At the r2SCAN+U level, TiFeSbO6 (space group P42nm) shows a density of 5.44 g/cm³ and an energy above competing phases of 6 meV/atom. According to r2SCAN+U, MnTeO3 (space group Pnma) has a density of 5.83 g/cm³ and an energy above competing phases of 38 meV/atom. At the r2SCAN level, MnLaSrSbO6 (space group Pc) shows a density of 6.28 g/cm³, an energy above competing phases of 32 meV/atom and a cohesive energy of 5.50 eV/atom. At the r2SCAN level, ZrTa2C3 (space group Immm) shows a density of 11.60 g/cm³, an energy above competing phases of 11 meV/atom, a cohesive energy of 8.22 eV/atom and a states at Fermi level of 0.27 per eV per atom. At the r2SCAN+U level, olivine-type MnLiAsO4 shows a density of 4.10 g/cm³ and an energy above competing phases of -5 meV/atom. At the r2SCAN+U level, FeCu2Na3O6 (space group C2/m) shows a density of 4.70 g/cm³ and an energy above competing phases of 33 meV/atom. According to r2SCAN, VAlCa2O5 (space group Ima2) has a density of 3.69 g/cm³, an energy above competing phases of -12 meV/atom and a cohesive energy of 6.10 eV/atom. At the r2SCAN level, Cu3Sr2O5 (space group Cmmm) shows a density of 5.63 g/cm³, an energy above competing phases of 7 meV/atom and a cohesive energy of 4.65 eV/atom. According to r2SCAN+rVV10, ordered InAs0.5P0.5 (space group P-4m2) has a density of 5.20 g/cm³, an energy above competing phases of 5 meV/atom and a cohesive energy of 3.33 eV/atom. According to r2SCAN+rVV10, BaNaP3O9 (space group P-1) has a density of 3.44 g/cm³, an energy above competing phases of 10 meV/atom and a cohesive energy of 5.49 eV/atom. At the r2SCAN level, SnMgO3 (space group R3c) shows a density of 5.71 g/cm³, an energy above competing phases of 5 meV/atom and a cohesive energy of 4.99 eV/atom. At the r2SCAN level, CuAu-I-type PtMn shows a density of 14.11 g/cm³, an energy above competing phases of -173 meV/atom, a cohesive energy of 5.21 eV/atom and a states at Fermi level of 0.09 per eV per atom. According to r2SCAN+rVV10, Zn2HgSeS2 (space group Cmc21) has a density of 5.93 g/cm³, an energy above competing phases of 47 meV/atom and a cohesive energy of 2.83 eV/atom. At the r2SCAN level, Y12Co6Ge (space group Im-3) shows a density of 5.50 g/cm³, an energy above competing phases of 42 meV/atom, a cohesive energy of 4.46 eV/atom and a states at Fermi level of 0.50 per eV per atom. According to r2SCAN+rVV10, ScSbTe3 (space group Pnma) has a density of 5.62 g/cm³, an energy above competing phases of 21 meV/atom and a cohesive energy of 3.67 eV/atom. According to r2SCAN+rVV10, BiGeTe3 (space group R-3) has a density of 6.51 g/cm³, an energy above competing phases of -30 meV/atom and a cohesive energy of 3.02 eV/atom. At the r2SCAN+rVV10 level, huntite-type NdGa3B4O12 shows a density of 5.03 g/cm³ and an energy above competing phases of 11 meV/atom. At the r2SCAN+rVV10 level, SrPb3S4 (space group Pm-3m) shows a density of 6.56 g/cm³, an energy above competing phases of -3 meV/atom and a cohesive energy of 4.06 eV/atom. According to r2SCAN+U, CoTi2O5 (space group Cmcm) has a density of 4.24 g/cm³ and an energy above competing phases of -5 meV/atom. According to rev-vdW-DF2, HfSe3 (space group P21/m) has a density of 7.36 g/cm³ and an energy above competing phases of -23 meV/atom. According to r2SCAN, Sc3Ga5TaO14 (space group P321) has a density of 5.64 g/cm³, an energy above competing phases of 198 meV/atom, a cohesive energy of 5.80 eV/atom and a states at Fermi level of 0.09 per eV per atom. According to r2SCAN+rVV10, In4Ge3O12 (space group P-1) has a density of 6.75 g/cm³, an energy above competing phases of 94 meV/atom and a cohesive energy of 4.82 eV/atom. According to r2SCAN, Ti3Tc2Al (space group P4/mmm) has a density of 6.64 g/cm³, an energy above competing phases of -8 meV/atom, a cohesive energy of 5.61 eV/atom and a states at Fermi level of 0.61 per eV per atom. At the r2SCAN+U level, CoAgF5 (space group C2/c) shows a density of 4.54 g/cm³ and an energy above competing phases of 5 meV/atom.